Within r2SCAN, (111) cleavage with La replacing Al atoms at the fracture plane in Al [Fm-3m, cubic] (1 La per 4 primitive in-plane unit cells (planar density 3.63 × 10¹⁴ cm⁻²), electrically neutral cell, fracture plane between layers initially 2.30 Å apart) (remark: this method missed its lab check; the guests by themselves already part the crystal) is found to have a change in relaxed work of separation per La atom (bulk-to-surface segregation energy, negative if embrittling) of -1.51 eV and a relative change in relaxed work of separation with respect to the pure crystal of -46.4 %.